First-principles data

W6Nb3Mo3Pt4 (Fmm2) / DFT-PBEsol / mass per unit volume 16.26 g cm⁻³ / mean NN distance 2.761 angstrom / a-axis lattice constant 7.976 angstrom / b-axis length 8.059 angstrom / length of lattice vector c 15.57 angstrom / mean nearest-neighbour (NN) distance of molybdenum for a coordination number of 12 2.800 angstrom
Gd2Co2BC3 (P1) / DFT-PBEsol / mass per unit volume 8.124 g cm⁻³ / mean NN distance 1.845 angstrom / a-axis lattice constant 3.660 angstrom / b-axis length 3.736 angstrom / length of lattice vector c 7.282 angstrom / average nearest-neighbor distance for carbon atoms 1.425 angstrom
NbW2Rh3Al6 (Cmmm) / DFT (r2SCAN) / mass per unit volume 8.894 g cm⁻³ / mean NN distance 2.599 angstrom / a-axis lattice constant 4.072 angstrom / b-axis length 12.14 angstrom / length of lattice vector c 7.035 angstrom / mean nearest-neighbour (NN) distance of niobium for a coordination number of 12 2.864 angstrom
BaSrMg4Ti4O14 (Cm) / hybrid DFT (HSE06) / mass per unit volume 4.455 g cm⁻³ / mean NN distance 1.961 angstrom / a-axis lattice constant 5.820 angstrom / b-axis length 16.30 angstrom / length of lattice vector c 5.796 angstrom / β (conventional cell) 90.15 °
CuCd2GaTe2S2 (C2) / hybrid DFT (HSE06) / mass per unit volume 5.316 g cm⁻³ / mean NN distance 2.467 angstrom / a-axis lattice constant 13.27 angstrom / b-axis length 5.973 angstrom / length of lattice vector c 5.930 angstrom / β (conventional cell) 115.8 °
VZnHgGa (Pmmm) / DFT (r2SCAN) / mass per unit volume 10.27 g cm⁻³ / mean NN distance 2.751 angstrom / mean nearest-neighbour (NN) distance of zinc for a coordination number of 12 2.809 angstrom / mean nearest-neighbour (NN) distance of mercury for a coordination number of 12 2.809 angstrom
Li2AlPt3Pd6 (C2/m) / DFT (r2SCAN) / mass per unit volume 12.17 g cm⁻³ / mean NN distance 2.704 angstrom / a-axis lattice constant 9.437 angstrom / b-axis length 5.471 angstrom / length of lattice vector c 6.682 angstrom / β (conventional cell) 90.40 °
Nb10CuRh (C2/m) / DFT (r2SCAN) / mass per unit volume 8.855 g cm⁻³ / mean NN distance 2.764 angstrom / a-axis lattice constant 9.142 angstrom / b-axis length 6.629 angstrom / length of lattice vector c 7.157 angstrom / β (conventional cell) 108.7 °
V3RuTe6 (R-3) / DFT-PBEsol (remark: not the ground state) / mass per unit volume 7.543 g cm⁻³ / mean NN distance 2.682 angstrom / a-axis lattice constant 6.645 angstrom / length of lattice vector c 17.61 angstrom / mean nearest-neighbour (NN) distance of ruthenium for a coordination number of 6 2.678 angstrom / mean nearest-neighbour (NN) distance of vanadium for a coordination number of 6 2.701 angstrom
Ta4Co7RuAl4 (P-43m) / DFT-PBEsol / mass per unit volume 10.76 g cm⁻³ / mean NN distance 2.545 angstrom / a-axis lattice constant 5.921 angstrom / mean nearest-neighbour (NN) distance of cobalt for a coordination number of 8 2.559 angstrom / mean nearest-neighbour (NN) distance of ruthenium for a coordination number of 8 2.597 angstrom
PbMgAsO4Cl (C2/c) / hybrid DFT (HSE06) / mass per unit volume 5.234 g cm⁻³ / mean NN distance 1.931 angstrom / a-axis lattice constant 7.093 angstrom / b-axis length 9.604 angstrom / length of lattice vector c 8.166 angstrom / β (conventional cell) 112.2 °
Zr2Ta3Fe (R-3m) / DFT (r2SCAN) / mass per unit volume 11.62 g cm⁻³ / mean NN distance 2.744 angstrom / a-axis lattice constant 5.627 angstrom / length of lattice vector c 12.21 angstrom / mean nearest-neighbour (NN) distance of tantalum for a coordination number of 12 2.942 angstrom